First-principles data

According to DFT (PBEsol), the (1 0 0) EuPdGe3 surface (space group I4mm, tetragonal) (film thickness 6.6 Å) (remark: doubtful) has an electronic density of states near the Fermi level (within about 0.2 eV) of 1.098 states/eV per atom.